Within HSE06 on r2SCAN geometries, a Zn atom (bonded to 4 O; 3.91 Å from the defect) at interstitial H (charge -1; as a hydroxyl; nearest metals Ga at 2.3 Å, Ga at 2.3 Å, Zn at 2.4 Å, Zn at 2.5 Å and In at 3.2 Å) in amorphous InGaZnO₄ cooled from the melt at 270 K/ps (remark: such values missed their lab check; a learned potential made the glass; metals trap two of the electrons, and in HSE06 such forms are almost never as stable as charge +1; includes a lasting rearrangement of the glass) is found to have a quadrupole coupling C_Q of ⁶⁷Zn of -31.9 MHz.

A Zn atom (bonded to 4 O; 3.60 Å from the defect) at an O vacancy (charge 0; the missing O was bonded to 4 Zn; nearest metals Zn at 1.5 Å, Zn at 1.6 Å, Zn at 2.3 Å, Zn at 2.4 Å and Zn at 3.6 Å) in amorphous Ga-Zn-O with Ga:Zn = 1:5 was studied in HSE06 on r2SCAN geometries (remark: such values missed their lab check; a learned potential made the glass; the sign means little, as η is near 1), where its quadrupole coupling C_Q of ⁶⁷Zn equals -21.3 MHz.

Within LAK on r2SCAN geometries, a Zn atom (bonded to 4 O; 3.88 Å from the defect) at an O vacancy holding two H (charge +2; as one H on metal and a hydroxyl; the missing O was bonded to 2 In and 2 Zn; nearest metals Zn at 1.8 Å, In at 2.1 Å, In at 2.4 Å, Zn at 3.0 Å and Ga at 3.4 Å) in amorphous indium gallium zinc oxide with an atomic ratio of In:Ga:Zn = 1:1:2 (remark: such values missed their lab check; a learned potential made the glass) is found to have a quadrupole coupling C_Q of ⁶⁷Zn of -4.9 MHz.

Within LAK on r2SCAN geometries, a Zn atom (bonded to 4 O; 3.74 Å from the defect) at interstitial H (charge -1; as H on metal; nearest metals Zn at 1.6 Å, Zn at 1.8 Å, In at 2.2 Å, Zn at 2.6 Å and Zn at 3.4 Å) in amorphous In-Zn oxide (In:Zn = 1:3) (remark: such values missed their lab check; a learned potential made the glass; usually not the lowest form at this charge; includes a lasting rearrangement of the glass) is found to have a quadrupole coupling C_Q of ⁶⁷Zn of 20.5 MHz.

Within r2SCAN meta-GGA, a Zn atom (bonded to 4 O at 1.92 to 2.08 Å) in amorphous indium gallium zinc oxide with an atomic ratio of In:Ga:Zn = 4:2:3 (defect-free, quenched sample 1) (remark: such values missed their lab check; a learned potential made the glass; the sign means little, as η is near 1) is found to have a quadrupole coupling C_Q of ⁶⁷Zn of 20.5 MHz and a field-gradient asymmetry η of 0.91.

A Zn atom (bonded to 4 O at 1.90 to 2.04 Å) (the lower in coupling of 2 such) in amorphous indium gallium zinc oxide with an atomic ratio of In:Ga:Zn = 5:1:6 (defect-free, quenched sample 4) was studied in r2SCAN meta-GGA (remark: such values missed their lab check; a learned potential made the glass), where its quadrupole coupling C_Q of ⁶⁷Zn equals -20.9 MHz and its field-gradient asymmetry η equals 0.45.

A Zn atom (bonded to 4 O at 1.92 to 2.18 Å) in amorphous indium gallium zinc oxide with an atomic ratio of In:Ga:Zn = 1:3:2 (defect-free, quenched sample 4) was studied in r2SCAN meta-GGA (remark: such values missed their lab check; a learned potential made the glass), where its quadrupole coupling C_Q of ⁶⁷Zn equals 34.5 MHz and its field-gradient asymmetry η equals 0.76.

Within HSE06 on r2SCAN geometries, a Zn atom (bonded to 4 O at 1.92 to 2.12 Å) in amorphous indium gallium zinc oxide with an atomic ratio of In:Ga:Zn = 1:3:6 (defect-free, quenched sample 3) (remark: such values missed their lab check; a learned potential made the glass) is found to have a quadrupole coupling C_Q of ⁶⁷Zn of 28.1 MHz.